Task: estimate the GGA-PBEsol result for Gd-doped polar orthorhombic Hf0.5Zr0.5O2 (Pca2₁) with Gd on 12.5% of cation sites and charge-compensating vacancies on 3.12% of O sites (stress-free, one quasi-random Hf14Zr14Gd4O62 cell, single domain, axis 1 the long one and 3 along the polarization as counted from fluorite) (remark: not checked against measurements).
Answer: e33 -0.72 C m⁻², e31 0.04 C m⁻², e32 -1.05 C m⁻², e15 0.23 C m⁻² and e24 0.77 C m⁻²

Task: estimate the r2SCAN+rVV10 result for wurtzite GaN with Y on 41.7% of the cation sites (stress-free, one quasi-random Ga28Y20N48 cell).
Answer: Bader charge of Ga (average) 1.60 e, Bader charge of Y (average) 1.97 e and Bader charge of N (average) -1.75 e

Task: estimate the RPBE//rev-vdW-DF2 result for the reaction Ru(dmbd)(CO)3* → Ru(CH3C(CH)C(CH2)CH3)(CO)3* + H* on Ru(0001) precovered with 7.5 NH per nm² (1.59 nm² cell, dmbd: 2,3-dimethylbutadiene) (remark: the reactant is unbound in this method, so this means little).
Answer: intrinsic activation energy of the surface step, from the adsorbed reactant 0.88 eV

Task: estimate the ωB97M-V/SMD//B3LYP-D4 result for the third intermediate in the aqueous cleavage of the Si-O bond of Si(OH)3-OAl(OH)2(H2O) (a cluster model of a silicate of Al) by HF (3 further explicit waters, etchant at 1 mol/L, associative path; at this point: adduct).
Answer: Wiberg bond order between the central Si and the leaving O 0.57, IAO partial charge of the central Si 1.94 e, leaving-oxygen IAO charge -0.88 e and Si-F Wiberg bond order (new bond) 0.53

Q: What does r²SCAN give for an O atom (neighbours Ga at 1.89 Å (which has 4 O), In at 2.09 Å (6 O), Zn at 2.18 Å (3 O), In at 2.18 Å (6 O); 2.99 Å from the defect) at interstitial H (charge -1; as H on metal; nearest metals Zn at 1.5 Å, Ga at 2.5 Å, Ga at 2.7 Å, In at 2.9 Å and Ga at 3.0 Å) in a-InGaZnO4 (cooling rate 3 K/ps) (remark: not checked against measurements; a learned potential made the glass; usually not the lowest form at this charge; includes a lasting rearrangement of the glass; without the cell's charged background, about 0.2 eV higher per unit of positive charge; with the core hole its sign may differ)?
A: The O 1s BE shift (initial state only) vs. mean O BE of the defect-free film is 0.53 eV and the initial-state chemical shift of the O 1s XPS binding energy from the same atom's defect-free value is 0.50 eV.

Task: estimate the HSE06 on r2SCAN geometries result for an In atom (bonded to 6 O; 3.06 Å from the defect) at interstitial H (charge -1; as H on metal; nearest metals In at 1.9 Å, Ga at 2.4 Å, In at 2.6 Å, Ga at 2.9 Å and In at 3.0 Å) in a-In-Ga-O (cation ratio In:Ga = 2:1) (remark: such values missed their lab check, which had only other elements; a learned potential made the glass; usually not the lowest form at this charge).
Answer: ¹¹⁵In nuclear quadrupole coupling constant (C_Q) -368 MHz

Q: What does scalar-relativistic LDA give for the P–Hg pair (neutral atoms, isolated) (lowest electronic state found, classical scattering by the repulsive part of the potential, by centre-of-mass energy) (remark: not checked against measurements)?
A: The diffusion cross section at 100 eV is 4.12 Å², the diffusion cross section at 300 eV is 2.59 Å², the diffusion cross section at 1000 eV is 1.39 Å² and the diffusion cross section at 3000 eV is 0.704 Å².

Task: estimate the r²SCAN result for a stack of monoclinic HfO2(010) between W(110) electrodes with 5.6 more O per nm² (interface 1) (remark: one small model of the interface; the same calculation in HSE06 failed its lab check).
Answer: metal/oxide electron barrier height 1.08 eV

Task: estimate the PBEsol on HSE06 geometries result for S on a lattice site in diamond cubic Si (charge +1, spin 1/2, about C3v symmetry).
Answer: sum of S atomic spin populations 0.05 electrons and sum of Si atomic spin populations 0.95 electrons

Task: estimate the transition-state theory on r2SCAN+rVV10 result for the reaction [C5H9O2]* + MoO2Cl2 → Cl* + [C5H9O2]MoO2Cl* at a full inhibitor layer of pivalic acid (bound by tBuCOOH + OH* → C5H9O2* + H2O; 3.6 per nm²) on amorphous Al2O3 with 7.2 OH per nm² (1.11 nm² cell, gas at 10 Pa) (remark: not checked against measurements; a higher saddle may lie on the way; an unconfirmed saddle; one patch of a glass that a learned potential made; the slab has a lower form; with estimated vibrations).
Answer: Arrhenius activation energy of the reaction from the adsorbed state at 400 °C 2.14 eV, log10 of the prefactor of the reaction from the adsorbed state in s⁻¹ at 400 °C 12.4, log10[k(400 °C)/s⁻¹] for the adsorbed precursor state reacting -3.7, log10 k_r (reverse reaction, k_r in s⁻¹) at 400 °C 5.1 and log10(r_fwd / s⁻¹) per site at 400 °C, reverse reaction neglected -14.6

Task: estimate the rev-vdW-DF2 result for Mo(CH2CHCH2)(CO)* on Mo(110).
Answer: shortest bond between an Mo atom of the adsorbate and an Mo atom of the surface 2.46 angstrom, smallest bond length between C of the adsorbate and Mo of the surface 2.15 angstrom, smallest bond length between H of the adsorbate and Mo of the surface 2.11 angstrom, smallest bond length between O of the adsorbate and Mo of the surface 2.06 angstrom, length of the longest Mo-C bond within the adsorbed species 2.45 angstrom and longest C–C bond in the adsorbed species 1.50 angstrom

Q: What does rev-vdW-DF2//r2SCAN+rVV10 give for bis(ethylbenzene)molybdenum adsorbed on a full inhibitor layer of acetic acid (bound by AcOH → C2H3O2* + ½ H2; 5.6 per nm²), less one molecule per cell, on clean TiN(100) (1.78 nm² cell) (remark: not checked against measurements)?
A: The molecular adsorption energy (negative if bound) is -0.84 eV.